Task: estimate the Meep, on r²SCAN+U with the gap of HSE06 result for LiGaGe2O6 (C2/c).
Answer: wire-grid extinction ratio at 193 nm 6.4 dB and wire-grid transmittance at 193 nm 67 %